First-principles data

| Compound | Space group | Case | Functional | Remark | Strain energy per atom [meV atom⁻¹] | Average in-plane stress (tensile positive) [GPa] |
|---|---|---|---|---|---|---|
| orthorhombic barium titanate | - | (010) plane strained biaxially by -1.5% | rigid-ion Morse (force field) | doubtful | 6.487 | -5.518 |
| BaB2S4 | Cc | (100) plane strained biaxially by +2.4% | PBEsol+D3 | - | 6.166 | 1.919 |
| YBaCuFeO5 | P4mm | under biaxial strain of +2.4% in the (001) plane, other dimensions fixed | CHGNet 0.3.0 (machine-learned potential) | - | 14.34 | 6.584 |
| B4As3Sb | Cm | -2% biaxial strain in the (001) plane | GFN1-xTB (tight binding) | - | 11.83 | -7.080 |